Calculations on BiAgSeS (R3m, rhombohedral) (temperature: 300) with Boltzmann equation in PET-MAD, on a structure that the potential relaxed and DFT didn't yield a phonon ⟨Γ/ω⟩ at 300 K (MLIP, BTE) of 14.91 %. With Boltzmann equation in PET-MAD, on a structure that the potential relaxed and DFT didn't, we obtain for CuTlO (I41/a, tetragonal) (temperature: 300) a phonon ⟨Γ/ω⟩ at 300 K (MLIP, BTE) of 9.56 %. Calculations on Cs4Si4Te3Se7 (P213, cubic) (temperature: 300) with Boltzmann equation in PET-MAD, on a structure that the potential relaxed and DFT didn't yield a phonon ⟨Γ/ω⟩ at 300 K (MLIP, BTE) of 8.92 %. With Boltzmann equation in PET-OMat, on a structure that the potential relaxed and DFT didn't, we obtain for MnBeF6 (R-3, rhombohedral) (temperature: 300) a phonon ⟨Γ/ω⟩ at 300 K (MLIP, BTE) of 16.16 %. With Boltzmann equation in PET-MAD, on a structure that the potential relaxed and DFT didn't, we obtain for ZnCd2AsP (I41/acd, tetragonal) (temperature: 300) a phonon ⟨Γ/ω⟩ at 300 K (MLIP, BTE) of 12.73 %. With Boltzmann equation in PET-MAD, on a structure that the potential relaxed and DFT didn't, we obtain for Cs4Cu2Cd5Se8 (C2) (temperature: 300) a phonon ⟨Γ/ω⟩ at 300 K (MLIP, BTE) of 13.46 %. Calculations on NaKP6 (P1, triclinic) (temperature: 300) with Boltzmann equation in PET-MAD, on a structure that the potential relaxed and DFT didn't yield a phonon ⟨Γ/ω⟩ at 300 K (MLIP, BTE) of 9.50 %. With Boltzmann equation in PET-MAD, on a structure that the potential relaxed and DFT didn't, we obtain for K2MgSiO4 (Pca21) (temperature: 300) a phonon ⟨Γ/ω⟩ at 300 K (MLIP, BTE) of 15.50 %. Calculations on Ba3BN3 (P212121, orthorhombic) (temperature: 300) with Boltzmann equation in PET-MAD, on a structure that the potential relaxed and DFT didn't yield a phonon ⟨Γ/ω⟩ at 300 K (MLIP, BTE) of 13.40 %. Calculations on Cs2ZnGeO4 (Pca21) (temperature: 300) with Boltzmann equation in PET-OMat, on a structure that the potential relaxed and DFT didn't yield a phonon ⟨Γ/ω⟩ at 300 K (MLIP, BTE) of 13.82 %. With Boltzmann equation in PET-MAD, on a structure that the potential relaxed and DFT didn't, we obtain for SnZnRbCsTe4 (C2/c, monoclinic) (temperature: 300) a phonon ⟨Γ/ω⟩ at 300 K (MLIP, BTE) of 10.33 %. Calculations on CrAlF6 (R-3, rhombohedral) (temperature: 300) with Boltzmann equation in PET-OMat, on a structure that the potential relaxed and DFT didn't yield a phonon ⟨Γ/ω⟩ at 300 K (MLIP, BTE) of 1.52 %, a wave-like tunneling fraction of κL at 300 K from the Boltzmann transport equation with a machine learning potential of 3.60 %, a four-phonon scattering fraction for heat-carrying phonons at 300 K (BTE, MLIP) of 8.3 % and a MFP below which phonons contribute 50% of κ_lat at 300 K (ML potential, BTE) of 14.3 nm. Calculations on Cu2Cs2SiTe4 (C2/c, monoclinic) (temperature: 300) with Boltzmann equation in PET-MAD, on a structure that the potential relaxed and DFT didn't yield a phonon ⟨Γ/ω⟩ at 300 K (MLIP, BTE) of 15.55 %. Calculations on WK2SeO6 (P213, cubic) (temperature: 300) with Boltzmann equation in PET-MAD, on a structure that the potential relaxed and DFT didn't yield a phonon ⟨Γ/ω⟩ at 300 K (MLIP, BTE) of 17.37 %. Calculations on Zn3As2 (P42/nmc) (temperature: 300) with Boltzmann equation in PET-MAD, on a structure that the potential relaxed and DFT didn't yield a phonon ⟨Γ/ω⟩ at 300 K (MLIP, BTE) of 24.01 %. With Boltzmann equation in PET-MAD, on a structure that the potential relaxed and DFT didn't, we obtain for In2ZnCo (P42/mnm, tetragonal) (temperature: 300) a phonon ⟨Γ/ω⟩ at 300 K (MLIP, BTE) of 2.31 %, a wave-like tunneling fraction of κL at 300 K from the Boltzmann transport equation with a machine learning potential of 8.40 %, a four-phonon scattering fraction for heat-carrying phonons at 300 K (BTE, MLIP) of 9.2 % and a MFP below which phonons contribute 50% of κ_lat at 300 K (ML potential, BTE) of 35.3 nm. Calculations on cesium tungstate (Cs2WO4) (C2/m, monoclinic) (temperature: 300) with Boltzmann equation in PET-MAD, on a structure that the potential relaxed and DFT didn't yield a phonon ⟨Γ/ω⟩ at 300 K (MLIP, BTE) of 17.31 %. With Boltzmann equation in PET-OMat, on a structure that the potential relaxed and DFT didn't, we obtain for V3Cd2Cu2AgO12 (I41/a, tetragonal) (temperature: 300) a phonon ⟨Γ/ω⟩ at 300 K (MLIP, BTE) of 8.58 %. With Boltzmann equation in PET-MAD, on a structure that the potential relaxed and DFT didn't, we obtain for CuLaPbSe3 (Pnma, orthorhombic) (temperature: 300) a phonon ⟨Γ/ω⟩ at 300 K (MLIP, BTE) of 9.09 %. Calculations on In5RbTe8 (I-4m2, tetragonal) (temperature: 300) with Boltzmann equation in PET-MAD, on a structure that the potential relaxed and DFT didn't yield a phonon ⟨Γ/ω⟩ at 300 K (MLIP, BTE) of 8.66 %. With Boltzmann equation in PET-MAD, on a structure that the potential relaxed and DFT didn't, we obtain for SnWO4 (P213) (temperature: 300) a phonon ⟨Γ/ω⟩ at 300 K (MLIP, BTE) of 23.40 %. Calculations on LiNaBrCl (R3m, rhombohedral) (temperature: 300) with Boltzmann equation in PET-MAD, on a structure that the potential relaxed and DFT didn't yield a phonon ⟨Γ/ω⟩ at 300 K (MLIP, BTE) of 18.85 %. Calculations on Tl3CuO2 (P212121) (temperature: 300) with Boltzmann equation in PET-MAD, on a structure that the potential relaxed and DFT didn't yield a phonon ⟨Γ/ω⟩ at 300 K (MLIP, BTE) of 12.20 %. With Boltzmann equation in PET-MAD, on a structure that the potential relaxed and DFT didn't, we obtain for magnesium molybdate (MgMoO4) (P21/c, monoclinic) (temperature: 300) a phonon ⟨Γ/ω⟩ at 300 K (MLIP, BTE) of 8.52 %. Calculations on Pb2Tl2O3 (P21/c, monoclinic) (temperature: 300) with Boltzmann equation in PET-MAD, on a structure that the potential relaxed and DFT didn't yield a phonon ⟨Γ/ω⟩ at 300 K (MLIP, BTE) of 10.00 %. Calculations on Tl2SnTe5 (I4/mcm) (temperature: 300) with Boltzmann equation in PET-MAD, on a structure that the potential relaxed and DFT didn't yield a phonon ⟨Γ/ω⟩ at 300 K (MLIP, BTE) of 19.75 %. With Boltzmann equation in PET-OMat, on a structure that the potential relaxed and DFT didn't, we obtain for Nd2Zr2O7 (Fd-3m) (temperature: 300) a phonon ⟨Γ/ω⟩ at 300 K (MLIP, BTE) of 12.50 %. Calculations on KFeS2 (C2/c) (temperature: 300) with Boltzmann equation in PET-OMat, on a structure that the potential relaxed and DFT didn't yield a phonon ⟨Γ/ω⟩ at 300 K (MLIP, BTE) of 4.60 %, a wave-like tunneling fraction of κL at 300 K from the Boltzmann transport equation with a machine learning potential of 12.00 %, a four-phonon scattering fraction for heat-carrying phonons at 300 K (BTE, MLIP) of 19.0 % and a MFP below which phonons contribute 50% of κ_lat at 300 K (ML potential, BTE) of 2.9 nm. Calculations on KNaMgBr2Cl2 (Pnma) (temperature: 300) with Boltzmann equation in PET-MAD, on a structure that the potential relaxed and DFT didn't yield a phonon ⟨Γ/ω⟩ at 300 K (MLIP, BTE) of 9.08 %. With Boltzmann equation in PET-OMat, on a structure that the potential relaxed and DFT didn't, we obtain for Dy2SrBa2Ag2O5Se2 (Cmc21, orthorhombic) (temperature: 300) a phonon ⟨Γ/ω⟩ at 300 K (MLIP, BTE) of 12.20 %. With Boltzmann equation in PET-MAD, on a structure that the potential relaxed and DFT didn't, we obtain for CdRb2GeSe4 (Pca21, orthorhombic) (temperature: 300) a phonon ⟨Γ/ω⟩ at 300 K (MLIP, BTE) of 9.26 %. With Boltzmann equation in PET-MAD, on a structure that the potential relaxed and DFT didn't, we obtain for TaAu2CuSe4 (P-42m, tetragonal) (temperature: 300) a phonon ⟨Γ/ω⟩ at 300 K (MLIP, BTE) of 10.48 %.